We ran the study of adsorption in HSE06 (starting from r²SCAN's structures) on a CaFe2O4-type strontium yttrium oxide(100) slab and found that its HSE06 ΔE_ads(F) is 0.154 eV.
We ran the study of adsorption in HSE06 (starting from r²SCAN's structures) on a BaCaZr₂O₆(100) slab [Imm2, No. 44] and found that its HSE06 ΔE_ads(F) is 0.45 eV.